First-principles data

Formula  Symmetry  Case  Theory  Remark  Result
Ca5NbO6  C2/m  +1.2% uniaxial strain along [100]  PBEsol  -  volume 12.8 Å³ per atom
In2Al3Sb5  Imm2  -  PET-MAD-S 1.6 (machine-learned potential)  -  shear modulus (Hill average) 23.38 GPa; Young's modulus (Hill average) 60.20 GPa; Poisson's ratio (Hill average) 0.287; Vickers hardness (empirical estimate) 3.531 GPa; longitudinal speed of sound in a polycrystal 4.024 km/s; transverse speed of sound in a polycrystal 2.198 km/s
Ti2WPd  P4/mmm, #123  -  EAM (force field)  -  lowest optical phonon at the zone centre (negative if imaginary) 121.8 cm⁻¹
TaSnPtS6  Cm, #8  -  rVV10  -  bulk modulus 36 GPa
In2GaAlAs4  Cm, #8  on the lattice of In2GaAlSb4  r2SCAN  -  lowest optical phonon at the zone centre (negative if imaginary) 58.03 cm⁻¹
HfAgSn  P63mc  -  BLYP  doubtful: it includes the strain energy of another functional's geometry  formation energy 0.08 eV per atom
SbBr3  P-1  at 3 GPa  SevenNet-l3i5+D3(BJ) (machine-learned potential)  without LO-TO splitting  highest zone-center phonon 189 cm⁻¹
La2Ru3Co  R-3m, #166  -  BLYP  -  density of states within about 0.2 eV of the Fermi level 1.106 states/eV per atom; spin polarisation near the Fermi level -38.39 %; largest spin moment on one atom 0.914 μB
Ti3TaN  Pm-3m, #221  -  r2SCAN  -  density of states within about 0.2 eV of the Fermi level 0.521 states/eV per atom; Drude plasma energy (mean over directions) 4.377 eV; resistivity times mean free path, ρλ (mean over directions) 11.90 10⁻¹⁶ Ω m²
RbSe  Immm, #71  -  GW (G0W0 from PBEsol)  -  calculated band gap 3.15 eV
CoCuAl  I4mm  -3.6% uniaxial strain along [110]  PBEsol  -  density of states within about 0.2 eV of the Fermi level 0.573 states/eV per atom; mean Fermi velocity 3.414 10⁵ m/s; Drude plasma energy (mean over directions) 4.518 eV; resistivity times mean free path, ρλ (mean over directions) 11.05 10⁻¹⁶ Ω m²; energy relative to the unstrained cell 9.359 meV/atom; uniaxial stress, positive in tension -6.876 GPa
V3Cu2  I4/mmm, #139  at 9 GPa  vdW-DF3-opt1  -  density of states within about 0.2 eV of the Fermi level 0.703 states/eV per atom